Al2SeS (P-6m2), neutral Al-on-S antisite, 32-atom cell | PBE+D3(BJ) (remark: doubtful: the moment doesn't fit the electron count, so bands are partly filled on this k-mesh) | net spin moment of the cell: 0.812 μB | largest spin moment on one atom: 0.048 μB
HfPtSi (Pnma), (0 1 0) slab, 7.8 Å slab | revTPSS | work function: 4.51 eV
Si3C (R3m), (11-20) surface, 6.8 Å film | DFT (PBEsol) | work function: 4.71 eV
As4Ga3In2Sb (R3m), (11-20) slab, 8.4 Å slab | DFT-LDA | ionization energy: 4.96 eV